Computed values

r²SCAN run on PdMg8 [I4/mmm] finished: average Bader volume of Mg = 14.9 Å³, average Bader volume of Pd = 55.9 Å³
r²SCAN run on TlHgMg2Li4 [P-4m2] finished: average Bader volume of Li = 4.1 Å³, average Bader volume of Mg = 10.7 Å³, average Bader volume of Hg = 55.7 Å³, average Bader volume of Tl = 58.0 Å³
r²SCAN run on NbHf5C5 [C2/m] finished: average Bader volume of Hf = 13.3 Å³, average Bader volume of Nb = 11.5 Å³, average Bader volume of C = 13.6 Å³
r²SCAN run on CsCl-type PdSc finished: average Bader volume of Sc = 10.9 Å³, average Bader volume of Pd = 24.9 Å³
r²SCAN run on SmBS3 [Pna21] finished: average Bader volume of Sm = 17.4 Å³, average Bader volume of B = 4.0 Å³, average Bader volume of S = 26.0 Å³
r2SCAN+rVV10 run on Cs8AmO6 [R-3] finished: average Bader volume of Cs = 36.3 Å³, average Bader volume of Am = 16.7 Å³, average Bader volume of O = 16.6 Å³
r²SCAN run on Hf6BP2 [P-62m] finished: average Bader volume of Hf = 16.0 Å³, average Bader volume of B = 15.0 Å³, average Bader volume of P = 21.7 Å³
r²SCAN run on La3IrGa3 [C2/m] finished: average Bader volume of La = 25.0 Å³, average Bader volume of Ir = 27.1 Å³, average Bader volume of Ga = 24.7 Å³
r²SCAN run on GaPt2Mg8 [C2/m] finished: average Bader volume of Mg = 7.3 Å³, average Bader volume of Pt = 51.4 Å³, average Bader volume of Ga = 47.6 Å³
r²SCAN run on BaMgAuSn2 [I-4m2] finished: average Bader volume of Ba = 28.3 Å³, average Bader volume of Mg = 7.8 Å³, average Bader volume of Au = 31.0 Å³, average Bader volume of Sn = 35.1 Å³
r²SCAN run on SnPdMg [P-62m] finished: average Bader volume of Mg = 6.2 Å³, average Bader volume of Pd = 25.3 Å³, average Bader volume of Sn = 25.1 Å³